Calculated properties

crystal; symmetry; system; theory; remark; result
copper; Fm-3m; cleavage fracture on a (100) plane decorated with Ni_Cu substitutional defects, Ni areal density 3.92 nm⁻², i.e. 1 per 4 in-plane primitive cells, uncharged cell, interlayer spacing 1.79 Å at the cut; r2SCAN; not checked against measurements; ideal work of separation to form two relaxed surfaces 3.72 J m⁻²
titanium diboride; P6/mmm; (11-20) cleavage, AlB2 structure, interlayer spacing of 1.51 Å at the cut, mixed Ti/B termination on both faces; r2SCAN+rVV10 on r2SCAN geometries; not checked against measurements; "relaxed work of separation W_sep in the 1×1 surface cell (both surfaces combined) 9.00 J m⁻²; unrelaxed work of separation (both surfaces combined) 9.10 J m⁻²; peak cohesive stress in unrelaxed cleavage, approximated by the stress at r2SCAN's peak-stress opening 69.6 GPa"
zirconium disilicide; Cmcm; (001) cleavage, C49 structure, axes c < a < b, cut between atomic planes 1.83 Å apart, with Zr and Si outermost on both sides; r2SCAN+rVV10 on r2SCAN geometries; not checked against measurements; "relaxed work of separation W_sep in the 1×1 surface cell (both surfaces combined) 3.48 J m⁻²; unrelaxed work of separation (both surfaces combined) 3.88 J m⁻²; peak cohesive stress in unrelaxed cleavage, approximated by the stress at r2SCAN's peak-stress opening 31.0 GPa"
C; Fd-3m; cleavage on the (310) plane, a cut that shares one atomic plane's atoms between the two sides; PBEsol on rescaled r2SCAN geometries; "not checked against measurements; may be of another magnetic state"; relaxed work of separation W_sep in the 1×1 surface cell (both surfaces combined) 11.82 J m⁻²
tantalum nitride; Fm-3m; (111) cleavage, cleavage between adjacent Ta and N planes spaced 1.27 Å apart; PBEsol on rescaled r2SCAN geometries; "not checked against measurements; in r2SCAN the structure is unstable, or nearly so, even before it's strained; may depend on the slab's thickness; the slab may have begun to change phase, so it may depend on the thickness; the clean faces are a reconstruction, which may need heat to form; the slab has begun to turn into another phase"; relaxed work of separation W_sep in the 1×1 surface cell (both surfaces combined) 4.00 J m⁻²